Formula & System & Method & Remark & Result \\
\hline
non-crystalline InGaZnO4 carrying 6.9 OH per nm² of surface & surface O atom (bonded to H and Ga, and to Zr of the adsorbate; donating an H bond to O; 1.1 Å below the adsorbate-free surface's top heavy atom) beside intact adsorbed ZrCp(NMe2)3, coverage 0.86 per nm² & r2SCAN ΔSCF on r2SCAN+rVV10 geometries & its lab check passed, but had no case like this; one small patch, and a learned potential made the glass; the surface is metastable, as it has a lower form; at best metastable, as a reacted form is lower & O 1s core ionization energy (relative to the vacuum level of the surface with no adsorbate, calibrated using one experimental peak) 536.34 eV; O 1s chemical shift referenced to the substrate's own O 1s line 1.80 eV; O 1s initial-state shift vs. the substrate line 0.81 eV; final-state term of ΔEB(O 1s) relative to the substrate peak 0.99 eV \\
non-crystalline SiO2 carrying 4.1 OH per nm² of surface & C atom (in a molecule with no bond to the surface; bonded to 3 H and N; one of 6 alike) of intact adsorbed HfCp(NMe2)3, coverage 0.69 per nm² & r2SCAN+rVV10 & one small patch, and a learned potential made the glass; the surface is metastable, as it has a lower form; at best metastable, as a reacted form is lower & d_C-H 1.10 Å; d_C-N 1.46 Å; vertical distance above the highest heavy atom of the adsorbate-free surface 1.9 Å \\
hydroxylated monoclinic HfO2(-111), with 2.3 terminal OH and 2.3 bridging OH per nm² & gain peak (mostly the scissor of CH2 bonded to C and Zn) in the infrared difference spectrum (after less before, reacting groups only, field normal to the surface, 20 cm-1 line width) of the step O-H* + ZnEt2 → O-ZnEt* + C2H6, 1.3 nm² cell & r2SCAN+rVV10 & such values missed their lab check in r2SCAN+rVV10; the product may have lower forms & band position (harmonic approximation) 1446 1/cm \\